Calculated properties

Within r2SCAN+U, the (110) surface of CsMnF4 (P4/n) (ending in F over F and CsMn and, on the other side, ending in F over CsMnF2) is found to have a mean E_surf of 0.30 J/m² and a half the trace of the mean surface stress tensor (tensile positive) of 0.3 N/m. Within r²SCAN, the (001) face of Ba2InGa3Al4 (No. 115) (top layer a half layer of Ba, then Ga and, on the other side, top layer a half layer of Ba, then Al) is found to have a mean E_surf of 0.99 J/m² and a half the trace of the mean surface stress tensor (tensile positive) of 1.0 N/m. Within r²SCAN, the (001) face of Sr2Au4Ge3Si (No. 115) (top layer Sr, then Au and, on the other side, top layer Ge, then 2 Au) is found to have a mean E_surf of 1.10 J/m² and a half the trace of the mean surface stress tensor (tensile positive) of -0.3 N/m. Within r²SCAN, the (110) face of Hg2ZnS3 (No. 36) (top layer HgZnS, then S and, on the other side, top layer HgS, then HgS) is found to have a mean E_surf of 0.28 J/m² and a half the trace of the mean surface stress tensor (tensile positive) of 0.1 N/m. Within r²SCAN, the (0001) surface of Ba(ClO4)2·3H2O (P63/m) (ending in O3H6 over O and, on the other side, ending in O over 3 O) is found to have a mean E_surf of 0.19 J/m², a position of filled surface states above the valence band edge of 0.32 eV and a half the trace of the mean surface stress tensor (tensile positive) of 0.4 N/m. The (001) surface of Mn2CoIn (Imm2) (ending in In over Mn and, on the other side, ending in Mn over Co) was studied in r²SCAN, where its mean E_surf equals 1.51 J/m² and its half the trace of the mean surface stress tensor (tensile positive) equals 1.3 N/m. The (211) face of Mg4P6ON12 (No. 217) (top layer a half layer of N, then N and, on the other side, top layer a half layer of N, then 2 P) was studied in r²SCAN, where its mean E_surf equals 2.23 J/m² and its half the trace of the mean surface stress tensor (tensile positive) equals 0.3 N/m. The (001) surface of Sc3Co2Ge3 (Cmcm) (ending in Sc over Co and, on the other side, ending in ScGe over Sc) was studied in r²SCAN, where its mean E_surf equals 1.49 J/m² and its half the trace of the mean surface stress tensor (tensile positive) equals 1.4 N/m. Within r²SCAN, the (11-20) surface of Cu5Si (P-62m) (ending in 3 Cu over Cu2Si and, on the other side, ending in Cu2Si over 3 Cu) is found to have a mean E_surf of 1.34 J/m² and a half the trace of the mean surface stress tensor (tensile positive) of 1.9 N/m. Within r²SCAN, the (101) surface of GeV4Se8 (I-4m2) (ending in half a plane of V over 2 Se and, on the other side, ending in half a plane of V over Ge) is found to have a mean E_surf of 0.62 J/m² and a half the trace of the mean surface stress tensor (tensile positive) of 0.6 N/m. The (11-20) face of YBi2ScO6 (No. 146) (top layer O, then O, O and YBi2Sc and, on the other side, top layer O, then O and O) was studied in r²SCAN, where its mean E_surf equals 1.09 J/m², its position of filled surface states above the valence band edge equals 0.56 eV, its offset of the empty surface band minimum below the bulk CBM equals 0.22 eV and its half the trace of the mean surface stress tensor (tensile positive) equals 0.9 N/m. Within r²SCAN, the (010) surface of monticellite (CaMgSiO4) (Pnma) (ending in half a plane of Mg over O) is found to have a mean E_surf of 1.55 J/m², a position of filled surface states above the valence band edge of 0.63 eV, an offset of the empty surface band minimum below the bulk CBM of 1.74 eV and a half the trace of the mean surface stress tensor (tensile positive) of 0.2 N/m. Within r²SCAN, the (001) face of YbOs2Si2 (No. 139) (top layer Yb, then Si and, on the other side, top layer Si, then 2 Os) is found to have a mean E_surf of 1.64 J/m² and a half the trace of the mean surface stress tensor (tensile positive) of 0.0 N/m. The (10-12) face of La2Ni2SbAs (No. 187) (top layer NiSb, then La and, on the other side, top layer NiAs, then La) was studied in r²SCAN, where its mean E_surf equals 0.96 J/m² and its half the trace of the mean surface stress tensor (tensile positive) equals 0.8 N/m. The (101) face of LaRhPd (No. 74) (top layer Pd, then La and, on the other side, top layer La, then Rh2Pd) was studied in r²SCAN, where its mean E_surf equals 1.27 J/m² and its half the trace of the mean surface stress tensor (tensile positive) equals 2.3 N/m. Within r2SCAN+rVV10, the (110) face of SrLa3Te4 (No. 65) (top layer a half layer of SrLa, then 2 Te) is found to have a mean E_surf of 1.00 J/m² and a half the trace of the mean surface stress tensor (tensile positive) of 0.2 N/m.